With vdW-DF-cx, we obtain for a HfWO$_{4}$(100) slab in I$\bar{4}$m2, #119 (6.0 Å thick) a density of states within about 0.2 eV of the Fermi energy of 0.422 states/eV per atom.
With r2SCAN+D3(BJ)-ATM, we obtain for a FeSi-type AuBe(001) slab (11.6 Å thick) a density of states within about 0.2 eV of the Fermi energy of 0.197 states/eV per atom.
With PBEsol, we obtain for a fluorite-type AuGa$_{2}$(111) slab (14.3 Å thick) a density of states within about 0.2 eV of the Fermi energy of 0.397 states/eV per atom.
Calculations on a fcc Al(001) slab (8.1 Å thick) with RPBE yield a density of states within about 0.2 eV of the Fermi energy of 0.442 states/eV per atom.
Calculations on a LaRu$_{2}$Si$_{2}$(100) slab in I4/mmm, #139 (8.4 Å thick) with BLYP yield a density of states within about 0.2 eV of the Fermi energy of 0.721 states/eV per atom.
Calculations on a LiFeP(100) slab in P4/nmm, #129 (7.3 Å thick) with r2SCAN+rVV10 (remark: doubtful) yield a density of states within about 0.2 eV of the Fermi energy of 0.650 states/eV per atom.
With r²SCAN, we obtain for a Pd$_{7}$Ga$_{3}$(010) slab in C2/m, #12 (6.2 Å thick) a density of states within about 0.2 eV of the Fermi energy of 0.353 states/eV per atom.
Calculations on 3R-Nb$_{2}$CS$_{2}$ with PBE+D3(BJ) yield a density of states within about 0.2 eV of the Fermi energy of 0.293 states/eV per atom.
Calculations on a PtNiSi$_{2}$(010) slab in Pmn2$_{1}$, #31 (10.8 Å thick) with r²SCAN yield a density of states within about 0.2 eV of the Fermi energy of 0.301 states/eV per atom.
Calculations on a (010) slab of TiMo (approximately 12 Å thick, {110} in cubic notation, with tantalum replacing the outermost titanium) with r²SCAN yield a density of states within about 0.2 eV of the Fermi energy of 1.054 states/eV per atom.
With LDA, we obtain for a zinc-blende TaC(110) slab (10.1 Å thick) a density of states within about 0.2 eV of the Fermi energy of 0.436 states/eV per atom.
Calculations on Ti$_{2}$AgZn in P4/mmm, #123 with PBE yield a density of states within about 0.2 eV of the Fermi energy of 0.983 states/eV per atom, an avg. Fermi velocity v$_{F}$ of 3.462 10⁵ m/s, a spin polarization near the Fermi level of -13.75 % and a maximum local spin moment of 0.724 μB.
Calculations on ZrCuSiAs in P4/nmm, #129 with WC yield a density of states within about 0.2 eV of the Fermi energy of 0.194 states/eV per atom.
Calculations on LaFe$_{2}$Ge$_{2}$ in I4/mmm, #139 with PBEsol yield a density of states within about 0.2 eV of the Fermi energy of 0.765 states/eV per atom.
Calculations on a WAs$_{2}$(100) slab in C2/m, #12 (12.0 Å thick) with WC yield a density of states within about 0.2 eV of the Fermi energy of 0.590 states/eV per atom.
With r²SCAN, we obtain for a TiNbCu$_{2}$(100) slab in P2/m, #10 (14.4 Å thick) a density of states within about 0.2 eV of the Fermi energy of 0.906 states/eV per atom.
Calculations on SrCaCu$_{2}$Sb$_{2}$ in P$\bar{3}$m1, #164 with PBEsol (remark: doubtful) yield a density of states within about 0.2 eV of the Fermi energy of 0.064 states/eV per atom.
With vdW-DF-cx, we obtain for an ultrathin sheet of HfVTe$_{4}$ in P2/m, #10 (2-layer slab) a density of states within about 0.2 eV of the Fermi energy of 0.520 states/eV per atom, a spin polarization near the Fermi level of 59.91 % and a maximum local spin moment of 1.617 μB.
Calculations on a ScCoSi(010) slab in Pnma, #62 (8.0 Å thick) with PBE yield a density of states within about 0.2 eV of the Fermi energy of 0.861 states/eV per atom.
With PBE, we obtain for a HfTa$_{2}$Nb$_{2}$C$_{5}$(010) slab in Cm, #8 (4.5 Å thick) a density of states within about 0.2 eV of the Fermi energy of 0.333 states/eV per atom.
With r²SCAN, we obtain for the (11-20) surface of NbVC in P3m1 (7.5 Å film) a density of states within about 0.2 eV of the Fermi energy of 0.675 states/eV per atom.
With PBEsol, we obtain for the (001) surface of TiAl2 in I41/amd (6.0 Å film) a density of states within about 0.2 eV of the Fermi energy of 0.431 states/eV per atom.
With PBEsol, we obtain for the (11-20) surface of RuIr in P-6m2 (5.4 Å film) a density of states within about 0.2 eV of the Fermi energy of 1.590 states/eV per atom.
With LDA, we obtain for an IrCuAl$_{3}$(11$\bar{2}$0) slab in P3m1, #156 (8.4 Å thick) a density of states within about 0.2 eV of the Fermi energy of 0.386 states/eV per atom.
Calculations on the (100) surface of TiNb2Al9 in C2/m (20.4 Å film) with LDA yield a density of states within about 0.2 eV of the Fermi energy of 0.440 states/eV per atom.
Calculations on a Ti$_{2}$HfCN$_{2}$(010) slab in Imm2, #44 (6.5 Å thick) with PBE yield a density of states within about 0.2 eV of the Fermi energy of 0.345 states/eV per atom.
With PBEsol, we obtain for the (100) surface of InGa4 in P4/nbm (8.6 Å film) a density of states within about 0.2 eV of the Fermi energy of 0.349 states/eV per atom.
Calculations on an YMnSi(100) slab in P4/nmm, #129 (3.9 Å thick) with PBEsol (remark: doubtful) yield a density of states within about 0.2 eV of the Fermi energy of 0.544 states/eV per atom and a spin polarization near the Fermi level of -29.44 %.
With PBE+D3(BJ), we obtain for an ultrathin sheet of VSnSe$_{4}$ in P2/m, #10 (2-layer slab) a density of states within about 0.2 eV of the Fermi energy of 0.489 states/eV per atom, a spin polarization near the Fermi level of 56.19 % and a maximum local spin moment of 1.042 μB.
Calculations on a rock-salt YBi(001) slab (12.7 Å thick) with WC yield a density of states within about 0.2 eV of the Fermi energy of 0.145 states/eV per atom.
Calculations on TiMoCu2 in Pmn21 with PBEsol yield a density of states within about 0.2 eV of the Fermi energy of 1.127 states/eV per atom.
With PBE, we obtain for WSiC$_{2}$ in R3m, #160 a density of states within about 0.2 eV of the Fermi energy of 0.404 states/eV per atom and an avg. Fermi velocity v$_{F}$ of 3.362 10⁵ m/s.